Simulation summary

Q: What does SG4 give for ordered Ta0.5Nb0.5WC (Pm)?
A: The calculated E_g is 0.00 eV.